First-principles data

[rev-vdW-DF2] WMoS4 (Pmmn), two-dimensional crystal, number of layers: 2: hole effective mass mh* harmonically averaged over directions = 1.097 m0
[PBEsol+D3] SnO (Pmn2_1), two-dimensional crystal, 1 ML: IP = 5.36 eV; vs experiment: SnO (P4/nmm): ionisation energy 4.65 eV (film, p-type, measured in air, photoelectron spectroscopy in air)
[WC] CoCu2(0001) surface (P-3m1), d_slab = 12.7 Å: mean density of states in a window of roughly ±0.2 eV centred on EF = 0.895 states/eV per atom, spin polarization P close to the Fermi level = -60.24 %, max. atomic spin moment ms = 1.625 μB
[PBE+D3(BJ)] TaMo3S5Te3 (Pm): cell length a = 5.733 angstrom, b-axis lattice constant = 3.214 angstrom, c-axis length = 13.04 angstrom